| crystal | functional | remark | energy penalty for substitutional occupancy by Al relative to its most stable state there [eV] | relative stability of the Al_Mo–V_Mo pair (energy above the most stable Al state there) [eV] |
|---|---|---|---|---|
| bulk diffusion of aluminum in bcc molybdenum | RPBE | the same calculation in r2SCAN missed its lab check | 0.00 | 2.67 |